According to PBEsol, a coherent rutile TiO2/GeO2 multilayer with periodic (101) stacking (1:1 cation layers per repeat, no external stress) (remark: not checked against measurements) has a relative energy vs. 0.5 rutile TiO2 + 0.5 rutile GeO2 of 114.5 meV per formula unit.